First-principles data

PbSr₂BaSb₂O (I4mm) | HSE06 (remark: doubtful: the cell and its end members may not have kept one structure) | mixing energy relative to BaSr₃Sb₂O and BaPb₃Sb₂O in the I4mm structure -34.76 meV per atom